Task: estimate the LAK on r2SCAN geometries result for an O atom (bonded to 1 In and 3 Zn; 3.89 Å from the defect) at interstitial H (charge +1; as a hydroxyl; nearest metals Zn at 2.3 Å, In at 2.6 Å, In at 2.8 Å, Ga at 2.8 Å and Zn at 3.3 Å) in a-InGaZnO (In:Ga:Zn = 1:1:2) (remark: such values missed their lab check; a learned potential made the glass).
Answer: C_Q (e²qQ/h) of ¹⁷O 3.80 MHz

Q: What does HSE06-D3(BJ)//r2SCAN+rVV10 give for the reaction Ga(C2H5)3(g) → Ga(C2H5)2* + C2H5* (dissociative adsorption; Ga(C2H5)2 goes to the P atom and C2H5 to the In atom) at two top atoms that surface each other across a trough (bare In and bare P) on clean InP(110) (1.47 nm² cell) (remark: r2SCAN+rVV10 missed its lab check on barriers)?
A: The activation energy with respect to the adsorbed reactant is 0.21 eV, the apparent barrier referenced to separated reactants is -1.52 eV and the reverse activation barrier E$_{a}$(rev) is 0.06 eV.

Task: estimate the r2SCAN+rVV10 result for a shorted parallel-plate capacitor made of (0001)-oriented WZ Al$_{0.67}$Sc$_{0.33}$N and (111)-oriented, hafnium-terminated HfN electrodes (8 cation planes thick, ordered alloy with zigzag chains of the rarer cation, rock-salt HfN strained to fit the film, abrupt single-domain model, at the interface that the polarization points away from) (remark: not checked against measurements).
Answer: areal number density of film N to electrode Hf contacts 10.9 per nm², minimum N(film)–Hf(electrode) interatomic distance d$_{min}$ 2.08 angstrom, average N(film)–Hf(electrode) contact distance 2.12 angstrom, areal number density of film Sc to electrode Hf contacts 10.9 per nm², minimum Sc(film)–Hf(electrode) interatomic distance d$_{min}$ 3.18 angstrom and average Sc(film)–Hf(electrode) contact distance 3.19 angstrom

Q: What does ωB97M-V/SMD//B3LYP-D4 give for aqueous-phase scission of the silicon–germanium bond in SiH$_{2}$(OH)-Ge(GeH$_{3}$)$_{3}$ (a molecular model for SiGe) by the OH⁻ ion (3 further explicit waters, etchant at 1 mol/L, associative path) (remark: this method missed its lab check)?
A: The ΔG of the product complex vs. separated reactants (25 °C) is -80.8 kJ/mol.

Q: What does ωB97X-D3(BJ) give for gaseous PH2(NMe2) (name: (dimethylamino)phosphine)?
A: The zero-point energy is 2.757 eV.

Task: estimate the rev-vdW-DF2 result for H/C54-TiSi$_{2}$(111) (Si-terminated, 18.4 preadsorbed Si/nm²) (1.36 nm² cell) (remark: this method missed its lab check on clean surfaces; the surface itself rearranges; the layer rearranges into a lower form than its reference; an adsorbed state may be short-lived; the layer is metastable).
Answer: ΔE$_{f}$ (vs. H$_{2}$(g)) -0.91 eV and weakening of adsorption relative to the clean surface (positive if weaker) -0.65 eV

Q: What does r2SCAN-D4//PBE0-D3(BJ) give for the gas-phase reaction AlMe2(NiPr2) → AlHMe2 + iPrN=CMe2 (remark: not checked against measurements)?
A: The reaction enthalpy ΔH$_{r}$ at T = 298 K is 154.7 kJ/mol.

Task: estimate the r2SCAN-D4//ωB97X-D3(BJ) result for the gas-phase dissociative ionization e⁻ + ZrCl3(OtBu) → ZrCl3 + OtBu⁺ (rearranged) + 2 e⁻ (remark: not checked against measurements).
Answer: 0 K thermochemical threshold energy 10.94 eV

Q: What does PBEsol on r2SCAN geometries give for Cu on the Ta site in TaC (#225) (rich limits set by the pure elements or spontaneous vacancies, ignoring other compounds) (remark: not checked against measurements)?
A: The defect formation energy of dissolved Cu, Ta-rich chemical potentials, bulk Cu reference is 3.36 eV and the defect formation energy of dissolved Cu, C-rich chemical potentials, bulk Cu reference is 2.93 eV.

Q: What does r²SCAN give for an O atom (bonded to 4 In; 3.06 Å from the defect) at interstitial H (charge -1; as a hydroxyl; nearest metals In at 2.6 Å, In at 2.6 Å, In at 2.6 Å, In at 2.8 Å and In at 3.1 Å) in In-Ga-O in the amorphous phase (In:Ga at. ratio 3:1) (remark: such values missed their lab check; a learned potential made the glass; it may ionize in a larger cell; metals trap two of the electrons, and in HSE06 such forms are almost never as stable as charge +1; includes a lasting rearrangement of the glass)?
A: The C_Q (e²qQ/h) of ¹⁷O is -1.87 MHz and the quadrupolar asymmetry is 0.64.

Task: estimate the r2SCAN+rVV10 result for tBuNH2 adsorbed on fluorinated monoclinic HfO2(-111), with 18.3 F per nm² (coverage 0.76 per nm², intact) (remark: the surface is metastable, as it has a lower form; a bond of the surface opens).
Answer: closest bonding distance of adsorbate N to surface Hf 2.34 angstrom, length of the shortest N-H···F H-bond, measured from the adsorbate H atom to the acceptor 1.97 angstrom, largest change in d(C–N) from the free to the adsorbed molecule 0.046 angstrom, largest adsorption-induced change in C-C bond length -0.010 angstrom and largest change in d(N–H) from the free to the adsorbed molecule 0.010 angstrom

Task: estimate the r2SCAN+rVV10//rev-vdW-DF2 result for CCCC on Mo(110) (remark: the same calculation in rev-vdW-DF2 missed its lab check).
Answer: formation energy ΔE$_{f}$ with respect to gaseous CH$_{4}$ and H$_{2}$ 4.57 eV

Task: estimate the r²SCAN result for Sn dissolved interstitially in amorphous silicon nitride SiN:H with 20% H (charge +4, mean over cells' lowest sites) (remark: the glass is a bond-switching model; the guest binds to a flaw of the glass in some cells).
Answer: Bader charge of Sn 1.67 e and N↑ − N↓ 0 Bohr magnetons

Q: What does r²SCAN give for the (10$\bar{1}$2) twin grain boundary in WC-structured TaN (remark: not checked against measurements)?
A: The grain boundary energy (γ$_{gb}$) is 1.331 J/m^2 and the excess volume divided by interface area, δV is 0.49 angstrom.

Q: What does rev-vdW-DF2//r2SCAN+rVV10 give for the reaction 1/2 H2(g) → H(surface) on H-covered Cu(100) at a coverage of 7.9 H atoms/nm², starting from the clean surface (1.01 nm² cell) (remark: r2SCAN+rVV10 missed its lab check; a rebuilt layer, which a real surface needn't reach)?
A: The mean ΔE$_{rxn}$ from zero up to this coverage is -0.14 eV and the mean energy of reaction for raising the coverage from 3.9 per nm² to this value is -0.17 eV.

Task: estimate the ωB97M-V//ωB97X-D3(BJ) result for the gas-phase dissociative electron attachment e⁻ + TiH3(SH) → TiH2(SH) + H⁻ (remark: not checked against measurements).
Answer: 0 K thermochemical threshold energy 1.47 eV

Task: estimate the rev-vdW-DF2 with spin-orbit coupling result for a 5-layer stack of BN in Ab Bc Ca Ab Ba stacking (sites lettered from the bottom, anions in capitals) (remark: not checked against measurements).
Answer: conduction band minimum at M relative to the top vacuum level -1.752 eV, contribution of layer 1 from the bottom to the conduction band minimum 1 %, contribution of layer 2 from the bottom to the conduction band minimum 6 %, contribution of layer 3 from the bottom to the conduction band minimum 22 %, contribution of layer 4 from the bottom to the conduction band minimum 46 % and contribution of layer 5 from the bottom to the conduction band minimum 26 %

Q: What does rev-vdW-DF2 give for the band of the symmetric C-H stretch of CH3 bonded to N (2 modes per cell) at the reacting site after the step N-H* + Hf(NEtMe)4 → N-Hf(NEtMe)3* + HNEtMe on α-cristobalite SiO2(101) with 4.9 NH2 per nm² (1.6 nm² cell) (remark: such values missed their lab check in r2SCAN+rVV10; one of several forms of this termination; the product may have lower forms)?
A: The intensity-weighted harmonic frequency ΣI_iω_i/ΣI_i is 2846 1/cm.

Task: estimate the PBE0-D3(BJ)//ωB97X-D3(BJ) result for the encounter complex in the gas-phase protolytic reaction of WO$_{2}$Cl$_{2}$ with CH$_{3}$OH yielding WO$_{2}$(CH$_{3}$O)Cl and HCl (singlet) (remark: not checked against measurements).
Answer: 298 K enthalpy referenced to the isolated reactants -47.9 kJ/mol

Task: estimate the r²SCAN result for B in an interstitial position in zincblende Si$_{0.5}$Ge$_{0.5}$ (#216) (an ordered alloy, charge +1, C3v symmetry, local vibrational mode: the 3rd highest of 3 found about its light atoms, mostly of atoms other than the defect's B, 2-fold degenerate, in a phonon gap) (remark: its lab check passed, but had no case like this; the structure may be metastable in r2SCAN; further local modes may be missing).
Answer: ν$_{harm}$ 264 1/cm, vibrational wavenumber in the harmonic approximation using a cell with 64 sites and a single k point 263 1/cm and harmonic local-mode frequency with boron-10 substituted for the defect's boron-11 atom 264 1/cm

Q: What does r2SCAN+rVV10 give for a freestanding rutile-type TiO$_{2}$ (P42/mnm) nanosheet with (001) faces and a thickness of 10 cation layers (2×2 cell, with 4 HCl taken up on each face per 84 Å² cell) (remark: not checked against measurements)?
A: The mean cation q$_{Bader}$ (cation layer 1 from the surface, two-face average) is 2.25 e, the mean cation q$_{Bader}$ (cation layer 2 from the surface, two-face average) is 2.35 e, the mean cation q$_{Bader}$ (cation layer 3 from the surface, two-face average) is 2.35 e, the mean cation q$_{Bader}$ (cation layer 4 from the surface, two-face average) is 2.36 e and the mean cation q$_{Bader}$ (cation layer 5 from the surface, two-face average) is 2.36 e.

Task: estimate the PBE0-D3(BJ)//ωB97X-D3(BJ) result for gaseous YF (name: yttrium monofluoride) (remark: not checked against measurements; more diffuse functions might bind the anion more).
Answer: EA (adiabatic) 0.45 eV and vertical detachment energy of the anion 0.49 eV

Task: estimate the optB88-vdW//rev-vdW-DF2 result for the elementary step HCOOH* + * → HCOO* + H* on Rh(211) (remark: the same calculation in rev-vdW-DF2 missed its lab check).
Answer: activation energy from the adsorbed reactant 0.38 eV and saddle-point energy with respect to the gaseous reactant -0.65 eV

Q: What does r2SCAN with a full core hole give for an O atom (of a hydroxyl; neighbours Ga at 1.89 Å (which has 4 O), Zn at 2.00 Å (4 O), In at 2.48 Å (6 O); H at 1.017 Å; 1.02 Å from the defect) at interstitial H (charge +1; as a hydroxyl; nearest metals Zn at 2.4 Å, In at 2.6 Å, Ga at 2.6 Å, In at 2.8 Å and In at 2.9 Å) in amorphous InGaZnO$_{4}$ quenched at 270 K/ps (1 eV broadening, energy scale calibrated to ZnO's measured peak) (remark: not checked against measurements; a learned potential made the glass)?
A: The O K-edge absorption cross section at the 1st of 2 peaks is 1.12 Mb and the O K-edge XANES peak height (absolute cross section, 2nd of 2 peaks) is 1.38 Mb.